First-principles data

compound; space group; method; result
RuAgCsCl6; P312, #149; MACE-MPA-0 (machine-learned potential); "shear modulus (Hill average) 3.94 GPa; Young's modulus (Hill average) 10.66 GPa; elastic constant C11 19.64 GPa; elastic constant C12 12.64 GPa; elastic constant C13 7.53 GPa; elastic constant C33 15.85 GPa"
Pt5Ta; C2/m, #12; EAM (force field); "shear modulus (Hill average) 34.73 GPa; Young's modulus (Hill average) 99.14 GPa; Poisson's ratio (Hill average) 0.427; longitudinal speed of sound in a polycrystal 3.645 km/s; transverse speed of sound in a polycrystal 1.299 km/s; elastic Debye temperature 176.0 K"